Formula, Symmetry, Case, Theory, Remark, Result
cubic MnRuCoSi, F-43m, -, DFT-PBEsol, -, DOS near EF (about ±0.4 eV) 0.568 states/eV per atom; spin polarization P close to the Fermi level 87.74 %; highest spin moment of any atom 2.887 μ_B
trigonal Nb4W2Mo3(11-20) slab, P-3m1, 4.5 Å film, DFT-HSE06, -, DOS near EF (about ±0.2 eV) 1.107 states/eV per atom
tetragonal Ti2NiAl, I4/mmm, -, DFT-PBEsol, -, DOS near EF (about ±0.2 eV) 1.129 states/eV per atom; shear modulus (VRH average) 64.01 GPa; E_Hill 166.2 GPa; elastic stiffness constant C11 222.9 GPa; elastic stiffness constant C12 91.74 GPa; elastic stiffness constant C13 112.0 GPa
ScSnO2, R-3m, -, DFT-PBEsol, -, mean atomic volume 14.7 A^3/atom
Sc2SbTe, P4/mmm, "(110) surface, 11.6 Å film", DFT-r2SCAN, -, DOS near EF (about ±0.2 eV) 0.557 states/eV per atom
hexagonal LaYO3, P-6m2, "N-on-O substitution (N_{O}), 1 in 18", DFT-PBEsol, -, substitution energy E_sub 5.42 eV
tetragonal Co3Pd, P4/mmm, "neutral Co antisite on the Pd site (Co_{Pd}), 32-atom cell", r2SCAN+rVV10, -, DOS near EF (about ±0.4 eV) 0.801 states/eV per atom; spin polarization P close to the Fermi level -66.37 %; total spin moment per cell 49.94 μ_B; highest spin moment of any atom 2.077 μ_B
orthorhombic NaLaTi2O6, Pmn2_1, "neutral Li interstitial (Li_{i}), 40-atom cell", r2SCAN+D3(BJ)-ATM, doubtful, total spin moment per cell 0.407 μ_B; highest spin moment of any atom 0.054 μ_B